| crystal | symmetry | functional | calculated band gap [eV] |
|---|---|---|---|
| MgHg6Se5Te2 | R3m, no. 160 | HSE | 0.0 |